Calculated properties

Be19Sn3Ge20P38 (P2)
functional: r2SCANh
average volume per atom: 18.0 Å³ per atom

HfZr2CTe (Pnma)
functional: r²SCAN
average volume per atom: 18.6 Å³ per atom